rhombohedral Co₂AlRh₃S₈ (R3m)
functional: r2SCAN+DMFT at 600 K with no U on the anions
ratio of DMFT to DFT optical spectral weight up to 0.5 eV: 28 %
T_vis of a 10 nm metal film from DMFT: 33 %
solar absorptance α_s of the smooth metallic surface (DMFT): 60 %
DMFT absorption coefficient at 633 nm: 33.2 per μm
reflectance at a wavelength of 633 nm from dynamical mean-field theory: 40 %
PM-state gap in the DMFT optical-response calculation: 0.0 eV